Calculations on a HfB2(0001)/AlN(0001)A junction with r2SCAN+rVV10 (remark: this method failed a lab check: work of separation) yield a W_sep of 4.61 J/m2. Calculations on Bi3 Ca1 Sc6 [P4mm, tetragonal] with r2SCAN yield an E_form of -0.5 eV/atom. Calculations on P42/mnm SnO2(100) on P42/mnm Bi2MgO6(100) with r2SCAN+rVV10 with HSE06 band edges yield a valence-band offset (film minus the substrate) of 0.0498 eV and a conduction-band offset (film minus the substrate) of 1.83 eV. With r2SCAN+rVV10 with HSE06 band edges, we obtain for a film of trigonal SiO2(10-10) on LaGaO3(110) a valence-band offset (film minus the substrate) of -1.64 eV and a conduction-band offset (film minus the substrate) of 0.717 eV. With r2SCAN, we obtain for TlSrInO4 [P21/m] a bulk modulus of 132 GPa. Calculations on P42/mnm MgF2(101) on Fm-3m NaF(100), fit 2 with r2SCAN+rVV10 with HSE06 band edges yield a valence-band offset (film minus the substrate) of -0.547 eV and a conduction-band offset (film minus the substrate) of 0.248 eV. Calculations on a PdAs2(100)/BaSnO3(100) Schottky contact with r2SCAN+rVV10 with HSE06 band edges (remark: this method failed a lab check: a barrier's change between two metals on one substrate) yield a Φ_Bn of -0.191 eV and a Φ_Bp of 2.78 eV. With r2SCAN+rVV10 with HSE06 band edges, we obtain for a film of NaF(100) on WO3(001) a valence-band offset (film minus the substrate) of 0.135 eV and a conduction-band offset (film minus the substrate) of 7.31 eV. With r2SCAN+rVV10, we obtain for P42/mnm TiO2(101) on Pnma Ca2GeO4(100) a W_sep of 0.833 J/m2, a d_min (film–substrate) of 1.94 Å and an interface dipole potential of 2.90 eV. With PBEsol, we obtain for tetragonal SrTiO3 [I4/mcm] a magnetic moment per atom of 0.0 μB/atom. With r2SCAN, we obtain for C2 Hf2 Nb4 P3 Sn1 [P-6m2, hexagonal] a magnetic moment per atom of 0.0 μB/atom. Calculations on FeB-type titanium monosilicide with r2SCAN yield a bulk modulus of 155 GPa.